{"formula": "Ni3Si (trinickel silicide)", "sg": "Pm-3m, No. 221", "case": "Cu3Au-type (L1_2), tensile loading in the [111] direction, zero transverse and shear stresses", "xc": "RPBE", "remark": "not checked against measurements; in r2SCAN an instability sets in before the peak", "engineering tensile strain at the peak stress [%]": 22.5}
{"formula": "single Nb adatom at a square-microfacet (A-type) step on the Ni(111) surface", "xc": "transition-state theory on RPBE", "remark": "the same calculation in r2SCAN+rVV10 missed its lab check on barriers; the adatom is metastable, as it's lower once it enters or rearranges the surface", "rate per path of descending the step by a hop (25 °C) [s⁻¹]": 1.2e-07, "rate per path of descending the step by a hop (100 °C) [s⁻¹]": 0.00097, "rate per path of descending the step by a hop (250 °C) [s⁻¹]": 26, "rate per path of descending the step by a hop (400 °C) [s⁻¹]": 7600}
{"formula": "amorphous In-Zn oxide (In:Zn = 1:1)", "case": "In atom (bonded to 5 O; to 6 O without the defect; 2.03 Å from the defect) at an O vacancy (charge 0; the missing O was bonded to 3 In and 1 Zn; nearest metals Zn at 1.6 Å, In at 2.0 Å, In at 2.0 Å, In at 2.9 Å and In at 3.1 Å)", "xc": "HSE06 on r2SCAN geometries", "remark": "such values missed their lab check, which had only other elements; a learned potential made the glass; the sign means little, as η is near 1", "quadrupole coupling C_Q of ¹¹⁵In [MHz]": 123}
{"formula": "isolated slab of 6 cation layers cleaved from bulk rutile GeO2 (P42/mnm) along the (110) plane", "case": "2 Sc_Ge and 1 V_O in a bare 2×1 cell of 36 Å², dopants in the first subsurface cation layer", "xc": "one-shot HSE06 on r2SCAN+rVV10 orbitals and geometries", "remark": "not checked against measurements; the k-mesh can miss a band edge", "ionisation energy (face near the dopants) [eV]": 6.92, "ionisation energy (far face) [eV]": 9.06, "electron affinity (face near the dopants) [eV]": 4.94, "electron affinity (far face) [eV]": 7.08, "computed band gap (counting any surface states) [eV]": 1.98}
{"formula": "GaAl3P4", "sg": "P-43m, No. 215", "case": "interstitial carbon atom, atomically ordered alloy", "xc": "HSE06", "remark": "a lower state may be missing; a charge may not be stable; this method missed its lab check", "highest stable charge [e]": 2, "lowest stable charge [e]": -2}
{"formula": "the reaction CH2CH* → C2H2* + H* on Al/Cu-terminated η2-CuAl(001) (axes b < c < a)", "xc": "harmonic transition-state theory on rev-vdW-DF2", "remark": "this method missed its lab check on barriers", "log10 of the forward rate constant in s⁻¹ (200 °C)": 4.1, "log10 of the forward rate constant in s⁻¹ (300 °C)": 5.8, "log10 of the forward rate constant in s⁻¹ (400 °C)": 6.9, "log10 of the backward rate constant in s⁻¹ (300 °C, per site at unit coverages)": 6.3}
{"formula": "In(OH)F(H2O)–OIn(OH)2(H2O) + H3O⁺(aq) (In–O acid hydrolysis, In2O3 cluster model)", "case": "3 additional explicit water molecules, 1 M etchant, hydrolysis", "xc": "LC-ωPBE-D3(BJ)/SMD//B3LYP-D4", "remark": "this method missed its lab check; the metal has fewer neighbors than in many solids, so may react far more easily than its film; the metal may hold too few waters; ωB97M-V's barriers on metals are below measured ones; forms with a further bridge, which can be much lower, were left out", "Gibbs energy barrier at 25 °C (largest rise from the reactants or any minimum reached first) [kJ/mol]": 38.7, "log10 of the Eyring rate per bond in s⁻¹ (25 °C, 1 mol/L of etchant)": 6.0}
{"formula": "reaction SiH4* + Cl* → SiH3* + HCl* on Ir(111) precovered with 7.8 Cl per nm²", "case": "surface cell area 1.03 nm²", "xc": "RPBE//rev-vdW-DF2", "remark": "a bond is so stretched that an adsorbate may be little more than its pieces; the layer rearranges into a higher form than its reference, and a lower one may exist; an adsorbed state may be short-lived; the search may have missed a lower arrangement of the layer; only an estimate, as no saddle converged", "reverse activation barrier from the separately adsorbed products [eV]": 1.29}
{"formula": "TiN/o-Hf0.5Zr0.5O2/TiN stack in short circuit ((001)-oriented Pca2_1 film, Ti-terminated (111) electrodes)", "case": "8 cation planes thick, ordered alloy, rock-salt TiN strained to fit the film, abrupt single-domain model, polarization counted from cubic fluorite, with Pt in place of the metal of the electrode's first plane at its top interface, at the bottom electrode", "xc": "RPBE on r2SCAN+rVV10 geometries", "remark": "the same calculation in r2SCAN+rVV10 missed its lab check; an electrode reconstructed; includes any change in the interface's bonding", "change in the electron barrier on polarization switching (pointing away from the electrode minus toward it) [eV]": 0.52}
{"formula": "gas-phase dissociative ionization e⁻ + PdH(hfac) → Pd(hfac) + H⁺ + 2 e⁻", "case": "hfac: hexafluoroacetylacetonato", "xc": "PBE0-D3(BJ)//ωB97X-D3(BJ)", "remark": "not checked against measurements", "thermochemical threshold energy at 0 K [eV]": 15.68}
{"formula": "interstitial hydrogen in amorphous indium tin oxide (In:Sn = 9:1)", "case": "site mean", "xc": "DD-PBE0", "remark": "a learned potential made the glass; not checked against measurements", "lowest single-hop barrier (charge +1, the proton moves to another O) [eV]": 0.60}
{"formula": "hydroxyl-terminated hexagonal La2O3(0001) with a surface OH density of 10.0 nm⁻²", "case": "reaction OH* + phenol → OPh* + H2O (surface group's replacement), 1.20 nm² surface cell", "xc": "ωB97M-V//r2SCAN+rVV10", "remark": "not checked against measurements; the product isn't quite the equation's", "reaction energy (from the separated reactants to the separated products) [eV]": -0.65, "reaction energy (from the separated reactants to the adsorbed products, before desorption) [eV]": -1.21, "desorption energy of the gaseous product [eV]": 0.57}
{"formula": "amorphous oxide of In and Ga in the atomic ratio 2:1", "case": "In atom (bonded to 5 O at 2.03 to 2.23 Å), quenched structure 5, no defects", "xc": "LAK on r2SCAN geometries", "remark": "such values missed their lab check, which had only other elements; a learned potential made the glass; the sign means little, as η is near 1", "quadrupole coupling C_Q of ¹¹⁵In [MHz]": 52}
{"formula": "amorphous oxide of In and Zn in the atomic ratio 2:1", "case": "In atom (bonded to 5 O; to 6 O without the defect; 2.06 Å from the defect) at an O vacancy (charge +2; the missing O was bonded to 4 In; nearest metals In at 2.1 Å, In at 2.3 Å, In at 2.5 Å, In at 2.6 Å and In at 3.3 Å)", "xc": "r2SCAN", "remark": "not checked against measurements; a learned potential made the glass; without the cell's charged background, about 0.2 eV higher per unit of positive charge; with the core hole its sign may differ", "initial-state In 1s binding-energy shift (relative to its element's mean in the defect-free film) [eV]": 0.02, "initial-state In 1s binding-energy shift (relative to the same atom without the defect) [eV]": 0.68}
{"formula": "uncovered (110) face of molybdenum", "case": "S atom (bonded to 4 Mo of the surface) of reacted SO2 (split into 2 × O (on Mo) and S (on Mo)), adsorbed at a surface density of 0.89 × 10¹⁴ per cm²", "xc": "r2SCAN ΔSCF on r2SCAN+rVV10 geometries", "remark": "other products may be lower", "core-level S 2p3/2 binding energy (from the Fermi level, calibrated to one measured line) [eV]": 161.51}
{"formula": "gas-phase ligand exchange TaH3Cp2 + Zn(C2H5)2 → TaH2(C2H5)Cp2 + ZnH(C2H5)", "xc": "PW6B95-D3(BJ)//ωB97X-D3(BJ)", "remark": "not checked against measurements; part of the path wasn't followed, so the barrier may be higher", "transition-state enthalpy at 298 K (relative to the separated reactants, singlet path) [kJ/mol]": 69.3}